Computed values

crystal & space group & functional & total magnetic moment per atom [μ_B/atom] \\
\hline
Mn$_2$O$_3$ & Pmma & DFT (r2SCAN) & 0.0 \\
KCs$_5$O$_2$F$_2$ & P1 & DFT (r2SCAN) & 0.0 \\
MgPb5 & R-3 & DFT (r2SCAN) & 0.0 \\
MgAgAs-type SnAuSc & - & DFT (PBE) & 0.0 \\